Computed values

Calculations on the band of the O-C stretch of CH3 bonded to O (the higher in wavenumber of 2 such; 2 modes per cell) at the reacting site after the step Hf-O-H* + Ti(OMe)4 → Hf-O-Ti(OMe)3* + MeOH (earlier: HfCl4 binds at O-H and loses Cl as HCl, then H2O replaces the grafted group's Cl with OH, releasing HCl (three times)) on α-cristobalite SiO2(101) with 4.9 single silanols per nm² (1.6 nm² cell) with PBEsol (remark: not checked against measurements; the product may have lower forms; rough, from few k-points) yield an absolute IR intensity A per cell (E ∥ surface, both directions summed) of 560 km/mol.